Ba4CoGa8Ni3 (Cm) by PET-OMat-S (machine-learned potential) → shear modulus (Hill average) 20.61 GPa, Young's modulus (Hill average) 53.61 GPa, highest zone-centre vibration of the computed cell 221.5 cm⁻¹, energy of mixing from BaNiGa2 and BaCoGa2 in the Cmcm structure -0.926 meV/atom, Poisson's ratio (Hill average) 0.301, longitudinal speed of sound in a polycrystal 3.419 km/s
CuIrCl6 (C2/m), neutral Ir vacancy, 32-atom cell by HSE06+D3(BJ) → density of states within about 0.4 eV of the Fermi level 0.095 states/eV per atom, spin polarisation near the Fermi level -65.18 %, net spin moment of the cell 7 μB, largest spin moment on one atom 0.709 μB
Ag2HgSiSe4 (I-42m), (100) surface, 14.6 Å film by HSE06 hybrid DFT → electron affinity 5.15 eV
BeCl3Tl (C2/m), (110) surface plane, 20.4 Å thick layer by r2SCAN meta-GGA → electron affinity 2.56 eV
Hf3Pt2Sc, slab cut parallel to the (110) plane, film thickness ~8 Å, plane indexed on the ordered lattice, Y replacing the outermost Sc atoms by mBEEF → density of states within about 0.2 eV of the Fermi level 0.867 states/eV per atom
Cl3RbSn (Amm2), (010) surface plane, 7.6 Å thick layer by rev-vdW-DF2 (remark: doubtful: it includes the strain energy of another functional's geometry) → surface energy 0.08 J/m2
KO3Ta (R-3), (11-20) surface plane, 8.1 Å thick layer by HSE06 hybrid DFT → mean distance to the nearest neighbour 2.057 Å, distance between the film's outermost nuclei 7.977 Å, shortest distance between two atoms 1.782 Å
Au2Cu2SbSn (I4mm) by r2SCAN meta-GGA → formation energy -0.03 eV/atom
Cu4Ni2Pt (P-1) by PET-OMat-S (machine-learned potential) → bulk modulus 173 GPa
Ag3InSn2 (Cmcm), (010) surface, 8.5 Å film by HSE06 hybrid DFT (remark: doubtful) → work function 4.41 eV
HfMoRhZr (P4mm) by optB88-vdW → density of states within about 0.4 eV of the Fermi level 0.799 states/eV per atom
AlC3Mo2Nb2 (P6_3/mmc), Cd_Al, with 16.7% cadmium by r2SCAN meta-GGA → lattice constant a 3.124 Å, lattice constant c 23.77 Å, mean distance from the doped site to its 12 nearest neighbours 3.038 Å, change in volume per atom 0.653 %
Cd2HgMg3S8Zn2 (C2) by PET-OMAD-S (machine-learned potential) → bulk modulus 62 GPa
Cs2F4OTe (Cmcm), Se_Te, on 1 of 4 sublattice sites by DD-r²SCANH → computed widest gap near the Fermi level 8.919 eV, computed gap between filled and empty levels 8.919 eV
GeHfY (P4/nmm), Sc_Hf, on 1 of 8 sublattice sites by optB88-vdW → density of states within about 0.4 eV of the Fermi level 0.804 states/eV per atom
Cr2V3W3 (Immm), (010) surface plane, 10.7 Å thick layer by DFT (PBEsol) → work function 4.85 eV
A15 IrMo3, In_Ir, on 1 of 8 sublattice sites by DFT (PBEsol) → density of states within about 0.4 eV of the Fermi level 1.007 states/eV per atom
Cs2PdH4 (P42/mnm), (100) surface, 15.3 Å film by HSE06 hybrid DFT → distance between the film's outermost nuclei 14.30 Å, shortest distance between two atoms 1.632 Å
CsEuS2 (R-3m), (11-20) surface plane, 4.1 Å thick layer by PBEsol+SOC → largest spin moment on one atom 6.190 μB, largest orbital moment on one atom, in size 0.927 μB
Cs3Ho2Se6Y (C2/m) by PET-OMat-S+D3(BJ) (machine-learned potential) (remark: not the ground state) → shear modulus (Hill average) 23.27 GPa, Young's modulus (Hill average) 58.02 GPa, highest zone-centre vibration of the computed cell 184.9 cm⁻¹, energy of mixing from HoCsSe2 and YCsSe2 in the R-3m structure -0.011 meV/atom, Poisson's ratio (Hill average) 0.247, longitudinal speed of sound in a polycrystal 3.493 km/s
Lu5Si3 (P6_3/mcm), As_Si, with 8.33% arsenic by r2SCAN meta-GGA → density of states within about 0.4 eV of the Fermi level 0.475 states/eV per atom
GeTiV (P4/nmm), (001) surface plane, 14.0 Å thick layer by r²SCAN+D3(BJ) → work function 3.32 eV
InGa4NAs4 (Cm), neutral In-on-Ga antisite (site 3 of 4), 30-atom cell, from the pure elements by DFT (PBEsol) → formation energy 0.53 eV
Sc5Ge3 (P63/mcm), Ru substituting for Ge, 1 in 12 by DFT-LDA → density of states within about 0.4 eV of the Fermi level 0.724 states/eV per atom
BaBr2F8 (I-4), Cl_F (site 2 of 4), on 1 of 32 sublattice sites by HSE06 hybrid DFT → computed widest gap near the Fermi level 4.772 eV, computed gap between filled and empty levels 4.772 eV
BiHg2InSr (C2/m) by DFT (PBEsol) → density of states within about 0.4 eV of the Fermi level 0.311 states/eV per atom
Y4AgIn (P4/mmm), Pd substituting for Ag, 1 in 4 by HSE06 hybrid DFT → density of states within about 0.4 eV of the Fermi level 0.946 states/eV per atom
As4BeSn2Zn (I-4), (100) surface plane, 14.3 Å thick layer by PBEsol+D3(BJ) → electron affinity 3.97 eV
Mg3SSe2 (Cc), (010) surface plane, 6.2 Å thick layer by TASK → ionization energy 6.18 eV
BCo (Pnma) by r2SCAN meta-GGA → elastic Debye temperature 781.4 K; vs experimental value: Debye temperature = 696 K (calorimetric, low-temperature specific heat)
Pd8Zn2Sb (C2/m) by r²SCAN+SOC (remark: doubtful: it includes the strain energy of another functional's geometry) → formation energy -0.40 eV/atom
AsTe2, slab cut parallel to the (0001) plane, ≈11 Å thick, Te → S substitution at the outermost Te sites by r²SCAN-L (remark: doubtful) → density of states within about 0.2 eV of the Fermi level 0.671 states/eV per atom